Calculations on the YZrP2(10-10) surface (No. 166) (8.8 Å slab) with rev-vdW-DF2 (remark: doubtful: it includes the strain energy of another functional's geometry) yield a surface energy γ of 2.05 J/m^2. With DFT (PBEsol), we obtain for the WRhPtNi(100) surface (No. 119) (5.7 Å slab) a workfunction of 5.07 eV. Calculations on CrIr2Rh (No. 119) with DFT (PBEsol) yield a lowest zone-center optical phonon frequency (negative if imaginary) of 129.5 1/cm. With MS-PBEl, we obtain for a Rh substitutional on Co (Rh_Co) (11-fold site) in Co3Zn2Ge2 (No. 166) (1 in every 12 substituted) a D(E) averaged from about 0.4 eV below to about 0.4 eV above EF of 0.596 states/eV per atom.